DFT results

Within DFT (PBEsol), ordered YHf0.75Zr0.25Sb (#12) is found to have a bulk modulus K of 89 GPa.
Within DFT (PBEsol), In2Se (#164) is found to have a bulk modulus K of 37 GPa.